Calculated properties

Calculations on the reaction O-Sn(OMe)3* + H2O → O-Sn(OH)(OMe)2* + MeOH (co-reactant's ligand exchange; following O-H* + Sn(OMe)4 → O-Sn(OMe)3* + MeOH; the grafted Sn is bonded to two O of the surface) on hydroxylated bixbyite In2O3(111) with 3.4×10¹⁴ cm⁻² bridging OH groups (periodic surface cell, 1.78 nm²) with r2SCAN+rVV10 yield a formed Sn-O bond length in the final state (FS) of 2.03 Å.
Calculations on the germanium-niobium pair (Ge_Zr–Nb_Zr) in baddeleyite (ZrO2) (charge 0, spin 1/2, about C1 symmetry, nucleus: Zr with 7 O at 2.05 to 2.28 Å, 3.65 Å from the atom with the most spin) with r2SCAN on HSE06 geometries (remark: hardly checked against measurements for such a metal; this charge is never the stable one; the isotropic part is numerically unsure by about 3 MHz; the isotropic part lacks core polarization; in a test radical the isotropic part was over 25% off the all-electron value) yield a ⁹¹Zr isotropic hyperfine coupling constant of -6.03 MHz.
Calculations on the band of the O-H stretch of weakly hydrogen-bonded OH bonded to three La (the lower in wavenumber of 2 such; one mode per cell) at the reacting site before the step O-H* + HfCl4 → O-HfCl3* + HCl on hexagonal La2O3(0001) hydroxylated to 10.0 OH groups per nm² (supercell cross-section 1.2 nm²) with GGA-PBEsol (remark: one of several forms of this termination) yield an avg. bond length (stretching bonds) of 0.983 Å.
Calculations on decomposition of adsorbed SiI2(CH3)2 to adsorbed SiI2CH3 and adsorbed CH3 on the Cu(111) surface with RPBE//rev-vdW-DF2 (remark: not checked against measurements) yield a ΔE of reaction with adsorbates at infinite separation of 1.54 eV.
Calculations on t-phase Hf0.5Zr0.5O2 (P42/nmc) doped with 12.5% Gd (cation-site basis) and 6.25% F (anion-site basis) (0 GPa, Hf14Zr14Gd4O60F4 quasirandom supercell, single configuration) with GGA-PBEsol (remark: not checked against measurements; the tetragonal cell is distorted, and is tetragonal only on average) yield an average high-frequency dielectric constant ε∞ of 5.14.
Calculations on outward diffusion of B at the Si-terminated NbSi2(10-12) surface (1.0 B atoms/nm², from its most stable site 2.15 to 4.3 Å deep to that up to 2.15 Å deep) with rev-vdW-DF2 (remark: not checked against measurements; the saddle leads to a state with a displaced host atom) yield a zero-point-exclusive overall barrier height of 1.38 eV, a ZPE-corrected barrier minus uncorrected barrier of -0.05 eV and a rate prefactor ν at 300 °C of 1.1e+13 s⁻¹.
Calculations on a freestanding 0.64-nm-thick (100)-oriented thin film of W2N (space group I41/amd) (number of atomic layers N = 3) with r²SCAN (remark: not checked against measurements) yield an energy per atom relative to the bulk crystal at 0 K of 0.503 eV/atom and an effective surface energy γ_eff at 0 K (excess energy per nominal area) of 2.15 J/m².
With r²SCAN, we obtain for an O atom (bonded to 1 In, 1 Ga and 1 Zn at 1.83 to 2.08 Å) in amorphous indium gallium zinc oxide with an atomic ratio of In:Ga:Zn = 5:1:3 (defect-free, melt-quenched sample 6) (remark: such values missed their lab check; a learned potential made the glass) an oxygen-17 quadrupolar coupling C_Q of 3.76 MHz and a quadrupolar asymmetry of 0.54.